Computed values

ωB97M-V//ωB97X-D3(BJ) predicts that the gas-phase dissociative electron attachment e⁻ + TiCpF → TiF + Cp⁻ (remark: not checked against measurements) has a thermodynamic threshold energy at 0 K of 2.61 eV.

optB88-vdW//r²SCAN+rVV10 predicts that the reaction [C2H3O2]* + Mo(cht)(CO)3 → [C2H3O2]Mo(cht)(CO)2* + CO (Mo(cht)(CO)3 = tricarbonyl(cycloheptatriene)molybdenum) at a full inhibitor layer of acetic acid (bound by AcOH + OH* → C2H3O2* + H2O; 3.4 per nm²) on amorphous SiO$_{2}$ surface bearing 4.1 OH groups per nm² (in-plane cell area 1.45 nm²) (remark: not checked against measurements; one patch of a glass that a learned potential made; the slab has a lower form) has an adsorbed-product state energy with respect to the isolated reactants of 0.22 eV and an E(separated products) − E(separated reactants) of 0.58 eV.

HSE predicts that an O atom (bonded to 2 Si at 1.69 to 1.70 Å with an angle of 151°; 5.3 Å into the amorphous SiO2 from the interface) in a stack of SiO$_{2}$-covered 4H-SiC(1$\bar{1}$00) (remark: one small model of the interface) has a q$_{IAO}$(O) in the ground state of -0.90 e.

ωB97M-V/SMD//B3LYP-D4 predicts that the intermediate in the aqueous cleavage of the Si-Cl bond of Si(SiH3)3-Cl (a cluster model of silicon after a halogen's etch) by F⁻ (2 further explicit waters, etchant at 1 mol/L, associative path; at this point: adduct) has a Wiberg index of the scissile Si–Cl bond to the leaving group of 0.24, an IAO charge on the central Si atom of 0.47 e, a charge of the departing Cl atom in the intrinsic atomic orbital basis of -0.71 e and a new-bond Si–F Wiberg index of 0.46.